Computed values

According to rSCAN, W3Ta5 in Cmm2, #35 has a density of states within about 0.2 eV of the Fermi energy of 0.845 states/eV per atom.
At the GGA-PBEsol level, dinickel silicide in P-62m, #189 (using the Pt2Si cell parameters) shows a density of states within about 0.2 eV of the Fermi energy of 0.378 states/eV per atom.
According to GGA-PBE, BaSnSO6 in F-43m, #216 (remark: doubtful) has a density of states within about 0.2 eV of the Fermi energy of 0.346 states/eV per atom.
According to revTPSS, Cr3GaB4 in Pmmm, #47 has a density of states within about 0.2 eV of the Fermi energy of 0.530 states/eV per atom.
According to r²SCAN, Sn3Ge5 in Cm, #8 has a density of states within about 0.2 eV of the Fermi energy of 0.112 states/eV per atom.
At the PW91 level, YN in Fm-3m (on the lattice of ScN) (remark: doubtful) shows a density of states within about 0.2 eV of the Fermi energy of 0.044 states/eV per atom.
According to LDA+SOC, VIrSi2 in Pmc21 (on the lattice of TiIrSi2) has a density of states within about 0.2 eV of the Fermi energy of 0.628 states/eV per atom.
According to WC, MoReS4 in P-6m2, #187 has a density of states within about 0.2 eV of the Fermi energy of 0.606 states/eV per atom.
At the GGA-PBEsol level, beta-TiPt (6 GPa) shows a density of states within about 0.2 eV of the Fermi energy of 1.359 states/eV per atom and an average band velocity magnitude at EF of 4.085 10⁵ m/s.
According to rSCAN, Si7C in P-43m, #215 has a density of states within about 0.2 eV of the Fermi energy of 0.035 states/eV per atom.
According to GGA-PBE, IrPt in Pm-3m (on the lattice of CoPt) has a density of states within about 0.2 eV of the Fermi energy of 1.351 states/eV per atom and an average band velocity magnitude at EF of 3.895 10⁵ m/s.
At the GGA-PBEsol level, WMo in Cmme, #67 shows a density of states within about 0.2 eV of the Fermi energy of 0.547 states/eV per atom and an average band velocity magnitude at EF of 7.403 10⁵ m/s.
At the DFT-LDA level, InGa3Te4 in P3m1, #156 shows a density of states within about 0.2 eV of the Fermi energy of 0.020 states/eV per atom.
According to vdW-DF-cx, GeSn4C in P3m1, #156 has a density of states within about 0.2 eV of the Fermi energy of 0.248 states/eV per atom.
According to DFT-LDA, Mo2Ti3N5 in Immm, #71 has a density of states within about 0.2 eV of the Fermi energy of 0.416 states/eV per atom.
According to DFT-LDA, Sn2PbSi5 in Cmm2 has a density of states within about 0.2 eV of the Fermi energy of 0.063 states/eV per atom.
At the GGA-PBEsol level, Re2S3Se in P3m1, #156 (1.5 GPa) shows a density of states within about 0.2 eV of the Fermi energy of 0.883 states/eV per atom.
According to GGA-PBEsol, Ag3CuNi2Sn2 in Pm, #6 has a density of states within about 0.2 eV of the Fermi energy of 0.445 states/eV per atom.
At the SCAN level, ZrTi2MoN4 in R3m shows a density of states within about 0.2 eV of the Fermi energy of 0.446 states/eV per atom.
At the optB88-vdW level, TiSSe in P3m1, #156 shows a density of states within about 0.2 eV of the Fermi energy of 0.244 states/eV per atom and an average band velocity magnitude at EF of 3.572 10⁵ m/s.
At the revTPSS level, Nb2AsP in Imm2, #44 (ε_biax = -2.25% in the (001) plane, all other strains zero) shows a density of states within about 0.2 eV of the Fermi energy of 0.167 states/eV per atom.
According to GGA-PBEsol, CoNi3SiGe3 in Pm, #6 (shear strain of +2.25% between the [100] and [010] directions) has a density of states within about 0.2 eV of the Fermi energy of 0.302 states/eV per atom, a strain energy per atom of 2.623 meV per atom and a stress in shear of 2.953 GPa.
According to DFT-LDA, Re2S3Te in P3m1 has a density of states within about 0.2 eV of the Fermi energy of 0.807 states/eV per atom, a spin polarization around the Fermi energy of 5.73 % and a maximum spin magnetic moment on a single atom of 0.190 μB.
According to GGA-PBEsol, Cd3Tl in R-3m, #166 has a density of states within about 0.2 eV of the Fermi energy of 0.332 states/eV per atom.